We ran HSE06 on r2SCAN geometries on an O atom (bonded to 2 In and 2 Zn; 3.19 Å from the defect) at an O vacancy (charge 0; the missing O was bonded to 2 In and 2 Zn; nearest metals In at 1.5 Å, Zn at 2.3 Å, In at 2.3 Å, Zn at 3.3 Å and Ga at 3.4 Å) in InGaZnO4 (amorphous, low density, 5.24 g/cm³) (remark: such values missed their lab check; a learned potential made the glass) and found that its electric quadrupole coupling constant C_Q of the O-17 nucleus is -2.17 MHz.